First-principles data

CaSr3O4 (space group Cmmm) by r²SCAN => conduction-band effective mass 0.57 mₑ
Li2NaBP2O8 (space group P-1) by r²SCAN => conduction-band effective mass 0.58 mₑ